DFT results

Calculations on SnMg2GeP4 (space group I-4, No. 82) with PBEsol yield a harmonic mean of the directional hole effective masses of 0.291 m0, an isotropic shear modulus μ (Hill approximation) of 27.98 GPa, an E_Hill of 73.31 GPa, an elastic modulus C11 of 92.86 GPa, an elastic modulus C12 of 49.60 GPa and an elastic modulus C13 of 53.66 GPa.